Computed values

formula, theory, "shortest C-Mo distance (adsorbate C, surface Mo) [angstrom]", "shortest H-Mo distance (adsorbate H, surface Mo) [angstrom]", longest intra-adsorbate C-H bond length [angstrom], intramolecular C–C bond length of the adsorbed species [angstrom]
C2H5 adsorbed on Mo(110), rev-vdW-DF2, 2.26, 2.05, 1.16, 1.52